Calculations on tetragonal Th2CuYO5Se [P4/nmm, #129] with DFT-r2SCAN yield a formation enthalpy of -3.4 eV/atom.
With r2SCAN+rVV10, we obtain for cubic Na3TlCl4 (sodium thallium chloride) [Pm-3m, #221] a formation enthalpy of -1.8 eV/atom.
Calculations on monoclinic Sn2Mg6NaRb3O12 [C2/m, #12] with DFT-r2SCAN yield a formation enthalpy of -2.3 eV/atom.
Calculations on rhombohedral Ca-La-Pd compound CaLa8Pd6 [R-3, #148] with DFT-r2SCAN yield a formation enthalpy of -0.7 eV/atom.
Calculations on rhombohedral CuInF6 (copper indium fluoride) [R-3, #148] with HSE06+D3 yield a formation enthalpy of -2.0 eV/atom.
With DFT-PBEsol, we obtain for tetragonal ScRh4Si2 (scandium rhodium silicide) [P42/mnm, #136] a formation enthalpy of -0.9 eV/atom.
With HSEsol, we obtain for monoclinic TaSn7Zn8Cu16PTe7Se24 [Cm, #8] a formation enthalpy of -0.5 eV/atom.
Calculations on trigonal In25Se24 (indium selenide) [P-31m, #162] with r2SCAN+rVV10 yield a formation enthalpy of -0.6 eV/atom.
Calculations on hexagonal Re4IrN (rhenium iridium nitride) [P-6m2, #187] with DFT-r2SCAN yield a formation enthalpy of -0.2 eV/atom.
With r2SCAN+rVV10, we obtain for RaBa(O2)2 [C2/m] a formation enthalpy of -2.1 eV/atom.
Calculations on LaAc3Fe2Ga2O12 [R32] with DFT-r2SCAN yield a formation enthalpy of -2.9 eV/atom.
In experiments on Al2TiO5 (Cmcm), the formation enthalpy is -2625.5 kJ/mol (298 K). With DFT-r2SCAN, we obtain for triclinic Al2TiO5 (aluminum titanate) [P-1, #2] a formation enthalpy of -3.3 eV/atom.
Calculations on cubic Co2AlSi3 (cobalt aluminum silicide) [Pn-3m, #224] with DFT-r2SCAN yield a formation enthalpy of -0.4 eV/atom.
Calculations on trigonal Tl2Hg2Zr5C2N2 [P-3m1, #164] with DFT-r2SCAN yield a formation enthalpy of -1.0 eV/atom.
With DFT-HSE06, we obtain for Ga3Al4SbAs6 [C2] a formation enthalpy of -0.5 eV/atom.
When Tb2O3 (C-type (bcc), Ia-3) is measured, the formation enthalpy is -1827 kJ/mol (298.15 K). Calculations on monoclinic terbium(III) oxide with DFT-r2SCAN yield a formation enthalpy of -3.8 eV/atom.
With DFT-r2SCAN, we obtain for tetragonal Ti2Al5Ge (titanium aluminum germanide) [P-4m2, #115] a formation enthalpy of -0.4 eV/atom.
With r2SCAN+rVV10, we obtain for orthorhombic RuPdSbTe3 [Pca21, #29] a formation enthalpy of -0.4 eV/atom.
Calculations on tetragonal Mn2GaO6 (manganese gallium oxide) [P42/mnm, #136] with DFT-r2SCAN yield a formation enthalpy of -1.8 eV/atom.
Calculations on tetragonal Cu2MgTiTe4 (copper magnesium titanium telluride) [P-42m, #111] with r2SCAN+rVV10 yield a formation enthalpy of -0.6 eV/atom.
Calculations on orthorhombic CaMgSnS4 (calcium magnesium tin sulfide) [Pmc21, #26] with r2SCAN+rVV10 yield a formation enthalpy of -1.4 eV/atom.
With r2SCAN+rVV10, we obtain for trigonal W4LiSi9P15 [P-3m1, #164] a formation enthalpy of -0.3 eV/atom.
With optB86b-vdW, we obtain for monoclinic Ga6SbIO14F2 [C2/m, #12] a formation enthalpy of -1.7 eV/atom.
With r2SCAN+U, we obtain for NiRh3O8 [Fmmm] a formation enthalpy of -1.0 eV/atom.